{"formula": "Ba2BiPtO6", "sg": "Fm-3m", "xc": "r²SCAN", "TC [K]": 62, "spin wave stiffness parameter Dsw [meV Å²]": 361, "A_exch [pJ/m]": 0.51}
{"formula": "Sc4Sb3", "sg": "I-43d", "xc": "r²SCAN", "TC [K]": 454}